Simulation summary

With DFT-r2SCAN, we obtain for bulk GaN (P63mc) in which lead occupies 2.78% of the gallium positions (impurity density 1.2×10²¹ cm⁻³) (periodic neutral impurities, r2SCAN lattice of the undoped host, spin-orbit coupling neglected) (remark: not checked against measurements; its carriers are neither clearly free nor bound) a calculated mean position of the majority-spin Pb s level in the band gap with respect to the valence band top of 2.07 eV, a calculated onset of the majority-spin Pb s-derived gap state above the VBM of 1.87 eV, a calculated top of the spin-majority Pb s states within the gap relative to the valence band maximum of 2.13 eV, a fractional occupation of the majority-spin Pb s level within the gap of 97 % and an on-site Pb contribution to the majority-channel Pb s state in the forbidden gap of 31 %.